First-principles data

When V2In [I4/mmm, No. 139] is calculated with PET-MAD-S 1.6 (machine-learned potential) (remark: without LO-TO splitting), the highest Γ-point phonon frequency is 324 1/cm.